Calculated properties

Crystal & Case & Method & Remark & 0 K thermochemical limit for the reaction [eV] \\
\hline
gas-phase dissociative ionization e⁻ + NbPhCl4 → NbPhCl3 + Cl⁺ + 2 e⁻ & - & ωB97M-V//ωB97X-D3(BJ) & not checked against measurements & 15.98 \\
the gas-phase ion-pair formation e⁻ + Y(iPr-fmd)3 → Y(iPr-fmd)2⁺ + iPr-fmd⁻ + e⁻ & iPr-fmd: N,N'-diisopropylformamidinato & ωB97M-V//ωB97X-D3(BJ) & not checked against measurements & 7.37 \\
gas-phase dissociative ionization e⁻ + CoCp(CO)(py) → Co(CO)(py) + Cp⁺ + 2 e⁻ & py: pyridine & PBE0-D3(BJ)//ωB97X-D3(BJ) & not checked against measurements; a ground state's spin is unsure & 11.05 \\
gas-phase dissociative ionization e⁻ + IrCp(PH3) → Ir(PH3)⁺ + Cp + 2 e⁻ & - & CCSD(T)//ωB97X-D3(BJ) & not checked against measurements & 10.75 \\
the gas-phase dissociative ionization e⁻ + Ni(CO)2(N2) → Ni(CO)2⁺ + N2 + 2 e⁻ & - & CCSD(T)//ωB97X-D3(BJ) & not checked against measurements; some of this molecule's thresholds have a large triples correction & 8.56 \\
gas-phase dissociative ionization e⁻ + YCl2(NHtBu) → YCl2 + NHtBu⁺ (rearranged) + 2 e⁻ & - & B2GP-PLYP-D3(BJ)//ωB97X-D3(BJ) & not checked against measurements & 9.02 \\
gas-phase dissociative ionization e⁻ + AsPhCl2 → AsCl2⁺ + Ph + 2 e⁻ & - & CCSD(T)//ωB97X-D3(BJ) & not checked against measurements & 11.76 \\
gas-phase dissociative electron attachment e⁻ + BMe2Ph → BMe2⁻ + Ph & - & ωB97M-V//ωB97X-D3(BJ) & not checked against measurements & 4.98 \\
the gas-phase dissociative electron attachment e⁻ + AlCl2(iPr-amd) → AlCl(iPr-amd) + Cl⁻ & iPr-amd: N,N'-diisopropylacetamidinato & PBE0-D3(BJ)//ωB97X-D3(BJ) & not checked against measurements & 1.75 \\
the gas-phase ion-pair formation e⁻ + Co(vtms)(CO)2(NO) → Co(CO)2(NO)⁻ + SiMe3(vinyl)⁺ + e⁻ & vtms: vinyltrimethylsilane & r2SCAN-D4//ωB97X-D3(BJ) & not checked against measurements & 8.22 \\
gas-phase dissociative electron attachment e⁻ + SeMe(NiPr2) → Se(NiPr2) + CH3⁻ & - & B2GP-PLYP-D3(BJ)//ωB97X-D3(BJ) & not checked against measurements & 2.06 \\
gas-phase dissociative electron attachment e⁻ + Ti(NCO)(NMe2)3 → Ti(NMe2)3 + NCO⁻ & - & ωB97M-V//ωB97X-D3(BJ) & not checked against measurements & 1.32 \\